Q: What does PBE give for ZrLiKS3 (space group Cmcm)?
A: The directionally averaged hole effective mass (harmonic mean) is 0.484 mₑ.

Q: What does optB88-vdW give for TaSSe (space group P3m1) (remark: without LO-TO splitting)?
A: The maximum zone-center phonon frequency (no LO-TO splitting) is 344 cm^-1.

Task: estimate the MACE-MPA-0 (machine-learned potential) result for PtSi5C5Sn (space group P3m1).
Answer: elastic constant C44 74.74 GPa, Hill-averaged Poisson ratio 0.267, longitudinal acoustic velocity (polycrystalline average) 7.126 km/s, S-wave velocity of the polycrystalline material 4.018 km/s and elastic Debye temperature θD 572.6 K

Task: estimate the HSE06@PBE result for YGa3In2N6 (space group P3m1) (-0.75% biaxial strain in the (0001) plane).
Answer: calculated minimum direct band gap 1.613 eV

Q: What does PET-OMAD-S+D3(BJ) (machine-learned potential) give for SnZrPb2O6 (space group Fmm2)?
A: The cell volume per atom is 13.7 Å³ per atom.

Q: What does PBEsol give for TaTiCN (space group R3m)?
A: The cell volume per atom is 10.2 Å³ per atom.

Q: What does PBE give for Sn5S2SeTe2 (space group I4mm) (at 3 GPa)?
A: The cell volume per atom is 27.7 Å³ per atom.

Task: estimate the PBEsol result for Zn7MgO8 (space group Pm) (-1% uniaxial strain along [001]).
Answer: electron band mass 0.16 mₑ

Q: What does PET-OMAD-S (machine-learned potential) give for CdHgZnTe3 (space group P3m1) (remark: without LO-TO splitting)?
A: The maximum zone-center phonon frequency (no LO-TO splitting) is 179 cm^-1.

Q: What does LDA give for SnZrSe4 (space group P-3m1) (remark: doubtful: it includes the strain energy of another functional's geometry)?
A: The heat of formation is -0.84 eV/atom.

Q: What does HSEsol give for 2H-SnS2?
A: The calculated minimum direct band gap is 2.564 eV.
Measurements on it find a smallest direct gap of 2.88 eV (CdI2 type (C6), direct transition, optical absorption).

Q: What does PBEsol give for a sheet of Ga2SeTe2 (on the lattice of Sc2SeTe2)?
A: The density of states within about 0.2 eV of the Fermi energy is 0.469 states/eV per atom.

Task: estimate the SevenNet-0 (machine-learned potential) result for Ga2In4YLu (space group Pmm2) (+3% biaxial strain in the (001) plane, other dimensions held).
Answer: elastic strain energy 13.81 meV/atom and mean in-plane stress σ∥ (positive = tensile) 2.999 GPa

Task: estimate the SevenNet-l3i5 (machine-learned potential) result for Ga2ZnS2Se2 (space group C2).
Answer: bulk modulus B0 40 GPa

Task: estimate the PBEsol result for TiZr3Hf2N6 (space group P3m1) (-1.2% biaxial strain in the (0001) plane).
Answer: density of states within about 0.4 eV of the Fermi energy 0.329 states/eV per atom, elastic strain energy 4.925 meV/atom and mean in-plane stress σ∥ (positive = tensile) -5.850 GPa

Q: What does PET-MAD-S 1.6 (machine-learned potential) give for Al2GaInS6 (space group R3)?
A: The heat of formation is -0.95 eV/atom.

Q: What does PBE give for a sheet of WVSe3Te (remark: doubtful)?
A: The E_vac − EF is 5.36 eV.

Q: What does PBEsol give for SrCaNb2O6 (space group P4/mmm)?
A: The cell volume per atom is 13.0 Å³ per atom.

Q: What does PBE+U give for AlVMnO4 (space group Imma)?
A: The maximum local spin moment is 4.570 Bohr magnetons.

Q: What does PBEsol give for CrMg2SeO8 (space group Amm2) (on the lattice of Mg2CrWO8) (remark: doubtful)?
A: The directionally averaged hole effective mass (harmonic mean) is 2.116 mₑ.

Q: What does r²SCAN+D4 give for Hg4Zn4S7Se (space group P3m1) (-1.5% uniaxial strain along [0001])?
A: The calculated minimum direct band gap is 0.528 eV.

Q: What does r²SCAN give for a sheet of ZrSSe?
A: The valence band maximum below the vacuum level is 6.23 eV.

Q: What does r²SCAN give for Mo3W2Nb (space group C2/m) (-0.8% biaxial strain in the (010) plane)?
A: The density of states within about 0.2 eV of the Fermi energy is 0.433 states/eV per atom, the elastic strain energy is 3.019 meV/atom and the mean in-plane stress σ∥ (positive = tensile) is -3.818 GPa.

Task: estimate the LDA result for Cu2TaCo3 (space group Cm).
Answer: magnetic moment 0.33 Bohr magnetons per atom

Task: estimate the PET-OMAD-S (machine-learned potential) result for Zr6CN3 (space group R3) (+1.5% uniaxial strain along [0001]).
Answer: cell volume per atom 14.4 Å³ per atom

Q: What does HSE06 give for RbO3Cl (space group R3m)?
A: The calculated minimum direct band gap is 6.994 eV.

Task: estimate the PET-OMat-S (machine-learned potential) result for Al3Sc4N7 (space group Cm).
Answer: bulk modulus B0 206 GPa

Q: What does HSEsol give for W2Se3Te (space group Pmc2_1)?
A: The calculated band gap Eg is 1.25 eV.

Task: estimate the PBE result for SrCaHfRuO6 (space group F-43m).
Answer: heat of formation -2.55 eV/atom

Task: estimate the SCAN result for PbTi2SnO6 (space group P4/mmm).
Answer: cell volume per atom 12.0 Å³ per atom

Q: What does PBE give for BaAl2ZrO6 (space group R32) (at 4 GPa)?
A: The cell volume per atom is 10.9 Å³ per atom.

Q: What does MS2 give for InScN2 (space group P4/mmm)?
A: The calculated band gap Eg is 0.58 eV.